DFT results

HBr-adsorbed hydroxylated m-HfO₂ (-111) surface, 2.3 bridging and 2.3 terminal OH groups/nm², coverage 0.76 per nm², reacted: split into Br (on Hf) and H (on O), 1 Br-H bond opened; rev-vdW-DF2//r²SCAN+rVV10 (remark: not checked against measurements; other products may be lower); reactive adsorption energy from the gas (negative if exothermic) -1.61 eV
the gas-phase reaction SbH2(OH) → SbH2 + OH; a collision-limit estimate on ωB97M(2)//PBE0-D3(BJ) (remark: not checked against measurements); log10 of an upper bound on the high-pressure rate constant in s⁻¹ (200 °C) -18.1; log10 of an upper bound on the high-pressure rate constant in s⁻¹ (300 °C) -11.9; log10 of an upper bound on the high-pressure rate constant in s⁻¹ (400 °C) -7.6
Pt2Si (space group I4/mmm), in tension along [110], other stresses relaxed; r²SCAN; transverse strain (perpendicular to the load and to [001], at 1% tensile strain) 0.0 %; transverse strain (perpendicular to the load and to [001], at 1.75% tensile strain) 0.0 %; transverse strain (perpendicular to the load and to [001], at 2.1% tensile strain) 0.0 %
SiHCl₃ on unpassivated TiN(100), coverage 0.86 per nm², reacted: split into SiHCl2 (on Ti) and Cl (on Ti), 1 Si-Cl bond opened; r²SCAN+rVV10 (remark: this method missed its lab check; other products may be lower); reactive adsorption energy from the gas (negative if exothermic) -2.50 eV
pair of neutral V and Ag atoms in vacuum, lowest electronic state found, relative to the separate atoms; scalar-relativistic MP2 (remark: not checked against measurements); interaction energy (1.3 Å apart) 32.25 eV; interaction energy (1.4 Å apart) 21.11 eV; interaction energy (1.5 Å apart) 13.52 eV; interaction energy (1.6 Å apart) 8.674 eV; interaction energy (2.2 Å apart) -1.057 eV; interaction energy (2.4 Å apart) -1.476 eV
zinc-blende SiGe (space group F-43m), Ta on Si's site, an ordered alloy, net spin 0 μB at charge +1 and 1 μB at charge 0, in a metastable form at charge +1; HISS + one-dimensional multiphonon theory with HSE06 coupling (remark: other routes probably dominate; such values missed their lab check badly, and real capture can be far faster); direct multiphonon capture cross-section at 300 K (hole capture at charge 0) 8.9e-21 cm²
indium arsenide, Be substituting for In, charge -1; r²SCAN (remark: the host's gap nearly or wholly closes in this functional); stretching force constant between Be and As (the 4 nearest As) 2.9 eV/Å²
amorphous SiO2 with one OH group to six Si (modelled as Si36O75H6), one H2O molecule, at one cell's lowest site, centred 2.45 Å from the nearest atom of the undisturbed glass, closest contact O to H 1.73 Å, at rest; r²SCAN+rVV10 (remark: the glass is a bond-switching model); Bader charge of the molecule 0.02 e; longest bond length in the molecule 0.971 Å; largest displacement of an atom of the glass 0.96 Å; strain energy of the glass 0.12 eV
gas-phase reaction CH3N(CH3)CHCH2 → HN(CH3)2 + C2H2; RPBE//PBE0-D3(BJ) (remark: not checked against measurements); reaction enthalpy at 298 K 150.2 kJ/mol
reaction Ta((CH3)3CN)(NH2)* → Ta((CH3)3CN)* + NH2* on N-terminated ε-TaN(10-11); harmonic transition-state theory on rev-vdW-DF2 (remark: this method missed its lab check on barriers); log10 of the forward rate constant in s⁻¹ (200 °C) 2.8; log10 of the forward rate constant in s⁻¹ (300 °C) 4.6; log10 of the forward rate constant in s⁻¹ (400 °C) 5.9; log10 of the backward rate constant in s⁻¹ (300 °C, per site at unit coverages) 6.8
Si(100)-(2×1), with one H on each dimer atom, reaction Si(nPr)(OMe)3 → Si(nPr)(OMe)2* + OMe* (opening one of the surface's Si-Si bonds; Si(nPr)(OMe)3 = trimethoxy(propyl)silane), 1.18 nm² cell; r²SCAN+rVV10; length of the new Si-Si bond in the product 2.35 Å; length of the new O-Si bond in the product 1.66 Å
molybdenum(II) chloride (space group Cmce, No. 64); optB88-vdW//rev-vdW-DF2 (remark: not checked against measurements); harmonic enthalpy of formation at 298 K (from solid Mo and Cl2 gas at 1 bar) -1.126 eV/atom
Cl in place of one Ru atom 0.8 Å below the stepped Ru(10-15) surface, Cl relaxes off the site; RPBE on rescaled rev-vdW-DF2 geometries (remark: the same calculation in rev-vdW-DF2 missed its lab check on pure metals; metastable, as the impurity lies lower away from the site); substitution energy (Cl taken from gaseous HCl minus ½ H2, Ru returned to solid Ru) 0.50 eV; segregation energy (from the like site 3.9 Å deep, negative if this site is favored) -4.26 eV
amorphous SiO₂ with 4.1 OH/nm², reaction O-H* + InMe3 → O-InMe2* + CH4 (InMe3 = trimethylindium) at a full inhibitor layer of (dimethylamino)trimethylsilane (bound by SiMe3(NMe2) + H* → SiC3H9* + C2H7N; 2.8 per nm²), less one molecule per cell,, 1.45 nm² cell, gas at 10 Pa; transition-state theory on optB88-vdW//r²SCAN+rVV10 (remark: not checked against measurements; one patch of a glass that a learned potential made; the slab has a lower form; with estimated vibrations); Arrhenius activation energy of the reaction from the adsorbed state (250 °C) 0.71 eV; log10 of the rate constant of the reaction from the adsorbed state in s⁻¹ (250 °C) 6.3; log10 of the reverse rate constant in s⁻¹ (250 °C) -6.6; Arrhenius activation energy of desorption of the gaseous product (250 °C) 0.20 eV; log10 of the rate constant of desorption of the gaseous product in s⁻¹ (250 °C) 11.3; log10 of the reaction probability per collision (250 °C) -5.7
inward diffusion of O at the Al-terminated γ-TiAl(110) surface, indices of the four-atom cell, 1.5 O atoms/nm², from its most stable site up to 2.15 Å deep to that 2.15 to 5 Å deep; r²SCAN+rVV10 + harmonic transition-state theory on rescaled rev-vdW-DF2 geometries and vibrations (remark: not checked against measurements; the slab may have a lower magnetic state); log10 of the rate constant in s⁻¹ (200 °C) -3.0; log10 of the rate constant in s⁻¹ (300 °C) -0.2; log10 of the rate constant in s⁻¹ (400 °C) 1.8
gaseous InMe2(SiMe3)⁺, doublet, cation of: dimethyl(trimethylsilyl)indium; ωB97X-D3(BJ); In-C distance (center to ligand) 2.109 Å; In-Si distance 2.803 Å; C-In-C angle 154 degrees; C-In-Si angle 103 degrees
IGZO (space group P2/m, No. 10), P substituting for O, with its cations ordered, on the O site with 2 Ga + 2 Zn neighbours at a mean 2.03 Å, net spin 1 μB at charge 0 and 0 μB at charge -1, in a metastable form at charge -1; r²SCAN (remark: one charge is never the lowest (negative U); such values missed their lab check); relaxation energy (charge 0, from the geometry of charge -1) 0.85 eV; Huang Rhys factor (charge 0, from the geometry of charge -1) 41; effective phonon energy (charge 0, along the 0/-1 configuration coordinate) 16 meV; relaxation energy (charge -1, from the geometry of charge 0) 0.79 eV; Huang Rhys factor (charge -1, from the geometry of charge 0) 37; effective phonon energy (charge -1, along the 0/-1 configuration coordinate) 16 meV
dissociation of adsorbed CH₃NHCH into CH₃NHC* and H* on Si-terminated CoSi₂(111); harmonic transition-state theory on rev-vdW-DF2 (remark: this method missed its lab check on barriers); log10 of the forward rate constant in s⁻¹ (200 °C) 5.6; log10 of the forward rate constant in s⁻¹ (300 °C) 7.1; log10 of the forward rate constant in s⁻¹ (400 °C) 8.2; log10 of the backward rate constant in s⁻¹ (300 °C, per site at unit coverages) 5.8
adsorbate-free Al(111), surface Al atom (bonded to 9 Al, and to O of the adsorbate; level with the adsorbate-free surface's top heavy atom; one of 4 alike) beside reacted O2 (split into 2 × O (on Al)), coverage 0.91 per nm²; RPBE ΔSCF on r²SCAN+rVV10 geometries (remark: its lab check passed, but had no case like this; other products may be lower); core-level Al 2p3/2 binding energy (from the Fermi level, calibrated to one measured line) 73.07 eV; core-level Al 2p3/2 binding-energy shift (relative to the substrate's own line) 0.42 eV
SiO on the Si-terminated (110) surface of Mo₅Si₃; rev-vdW-DF2 (remark: this method missed its lab check); adsorption energy (negative if bound) -2.32 eV; formation energy (against H2O(g), SiH4(g) and H2(g)) -1.01 eV
gaseous Cd2Cl4 in the saturated vapor over solid CdCl2, layered structure, space group R-3m, 1 formula unit per primitive cell; PBE0-D4//rev-vdW-DF2 (remark: the same calculation in rev-vdW-DF2 missed its lab check on differences between like compounds; melting and decomposition are ignored); mole fraction (at the temperature where the vapor pressure is 1 Torr) 0.0039
the gas-phase reaction MoO2Br2 + Si(OH)(OSiH3)3 → MoO2(OSi(OSiH3)3)Br + HBr, second reactant: a molecular model of a lone silanol; surface modeled: silica; PBE0-D3(BJ)//ωB97X-D3(BJ) (remark: not checked against measurements); reaction enthalpy at 298 K 6.6 kJ/mol
pair of neutral Hg and Pb atoms in vacuum, lowest electronic state found, spin-unrestricted; scalar-relativistic r²SCAN; expectation value of S² (1 Å apart) 0.00; expectation value of S² (1.1 Å apart) 0.00; expectation value of S² (1.2 Å apart) 0.00; expectation value of S² (1.3 Å apart) 2.01; expectation value of S² (1.4 Å apart) 2.01; expectation value of S² (1.5 Å apart) 2.01
free-standing 1T-HfS₂ monolayer with Cr at the Hf site; r²SCAN+rVV10 with spin–orbit coupling (remark: depends on the cell's size; one charge is never the lowest in HSE06 (negative U); such values missed their lab check); transition level above valence band (+1/0) -0.63 eV; transition level below conduction band (+1/0) 2.19 eV; transition level relative to the vacuum level (+1/0) -7.27 eV